Calculated properties

* IrMg2Li3O6 (#12): r2SCAN meta-GGA average Li Bader charge 0.91 e, average Mg Bader charge 1.74 e, average Ir Bader charge 1.94 e, average O Bader charge -1.36 e
* Bi10Se3 (#166): r2SCAN+rVV10 average Bi Bader charge 0.24 e, average Se Bader charge -0.78 e
* In5ZnRh6 (#65): r2SCAN meta-GGA average Rh Bader charge -0.66 e, average Zn Bader charge 0.47 e, average In Bader charge 0.70 e
* PtAg2I5 (#8): r2SCAN+rVV10 average Ag Bader charge 0.37 e, average Pt Bader charge 0.06 e, average I Bader charge -0.16 e
* AlGaRh2 (#51): r2SCAN meta-GGA average Rh Bader charge -1.37 e, average Ga Bader charge 0.65 e, average Al Bader charge 2.09 e
* Bi6Ca5Sr (#10): r2SCAN+rVV10 average Sr Bader charge 1.34 e, average Ca Bader charge 1.37 e, average Bi Bader charge -1.37 e
* BiIrY (#216): r2SCAN+rVV10 average Y Bader charge 1.71 e, average Ir Bader charge -1.60 e, average Bi Bader charge -0.11 e
* GaNiMn2C (#123): r2SCAN meta-GGA average Mn Bader charge 0.76 e, average Ni Bader charge 0.12 e, average Ga Bader charge -0.21 e, average C Bader charge -1.42 e
* Y13Gd3O24 (#5): r2SCAN meta-GGA average Gd Bader charge 2.12 e, average Y Bader charge 2.21 e, average O Bader charge -1.46 e
* InCu3Pd12 (#123): r2SCAN meta-GGA average Pd Bader charge -0.15 e, average Cu Bader charge 0.31 e, average In Bader charge 0.87 e
* C4H14CdCl4N2 (#14): r2SCAN+rVV10 average N Bader charge -1.12 e, average H Bader charge 0.23 e, average Cd Bader charge 1.21 e, average C Bader charge 0.15 e, average Cl Bader charge -0.70 e
* K3NaNp2S6 (C2/m): r2SCAN+rVV10 average K Bader charge 0.80 e, average Na Bader charge 0.86 e, average Np Bader charge 2.06 e, average S Bader charge -1.23 e
* Pd4HfSc3 (#166): r2SCAN meta-GGA average Sc Bader charge 1.60 e, average Hf Bader charge 1.67 e, average Pd Bader charge -1.62 e
* Mo3S7Cl4 (#14): r2SCAN+rVV10 average Mo Bader charge 1.43 e, average S Bader charge -0.28 e, average Cl Bader charge -0.58 e
* Sr2CuGe2Si (Fmmm): r2SCAN meta-GGA average Sr Bader charge 1.38 e, average Cu Bader charge -0.42 e, average Ge Bader charge -0.87 e, average Si Bader charge -0.61 e
* C18H20CuN2O10S2 (#2): r2SCAN+rVV10 average N Bader charge -1.33 e, average H Bader charge 0.16 e, average Cu Bader charge 1.15 e, average C Bader charge 0.46 e, average O Bader charge -1.25 e, average S Bader charge 1.24 e
* CuIrNbMg (#216): r2SCAN meta-GGA average Mg Bader charge 1.60 e, average Nb Bader charge 1.22 e, average Ir Bader charge -2.24 e, average Cu Bader charge -0.58 e
* half-Heusler BiPtCe: r2SCAN+rVV10 average Ce Bader charge 1.54 e, average Pt Bader charge -1.29 e, average Bi Bader charge -0.25 e
* CuZr4Si4 (#12): r2SCAN meta-GGA average Zr Bader charge 1.37 e, average Cu Bader charge -0.58 e, average Si Bader charge -1.22 e
* Ga2Zn2AgCu2 (#12): r2SCAN meta-GGA average Cu Bader charge -0.17 e, average Ag Bader charge -0.28 e, average Zn Bader charge 0.18 e, average Ga Bader charge 0.12 e
* AlAu5Mg (#123): r2SCAN meta-GGA average Mg Bader charge 1.65 e, average Au Bader charge -0.75 e, average Al Bader charge 2.11 e
* C14H26NiO6 (#2): r2SCAN+rVV10 average Ni Bader charge 1.38 e, average H Bader charge 0.08 e, average C Bader charge 0.28 e, average O Bader charge -1.20 e
* Ni5ErSi3 (#62): r2SCAN meta-GGA average Er Bader charge 1.65 e, average Ni Bader charge -0.42 e, average Si Bader charge 0.16 e
* K2CdSe2O6 (#166): r2SCAN meta-GGA average K Bader charge 0.88 e, average Cd Bader charge 1.36 e, average Se Bader charge 1.97 e, average O Bader charge -1.17 e